DFT results

Crystal & Symmetry & Case & Theory & Remark & Result \\
\hline
AgInTeSe & I212121, No. 24 & neutral vacant selenium site (Va_Se), Se-rich chemical potentials & r2SCAN+rVV10 & - & energy of formation 2.17 eV \\
HfOS(110) slab & P213, No. 198 & outermost layer S, subsurface HfOS, from the bulk band edges & hybrid DFT (HSE06) & - & E_vac − E_CBM 3.17 eV \\
KLaS2 & R-3m, No. 166 & lanthanum-site zirconium (Zr_La) & DD-RSH-CAM & further charges may be stable & donor level (+/0) above Ev 3.51 eV; donor level (+/0) below Ec 0.71 eV \\
CoNbO4(001) slab & C2/m, No. 12 & outermost layer 2 O, subsurface Co & r2SCAN+U & - & change in distance of the outermost O atoms from the slab midplane on relaxation -0.02 angstrom \\
YSc3O6(111) slab & Ia-3, No. 206 & outermost layer 3 O, subsurface 6 O, from the bulk band edges & DFT (r2SCAN) & - & ionization potential 6.43 eV \\
ZnTi0.375Ge0.625O3 & R-3 & random alloy & DFT (r2SCAN) & - & formation energy -2.08 eV atom⁻¹ \\
Y3Cu3Sb4 & I-43d & C on Sb's site & r2SCAN with HSE06 band edges & - & acceptor level (0/-) above Ev 0.18 eV; acceptor level (0/-) below Ec 0.45 eV \\
ZnAlAsS & R3m & C on As's site, in the growth that favours it most & r2SCAN with HSE06 band edges & - & E_form (EF at midgap) 1.09 eV \\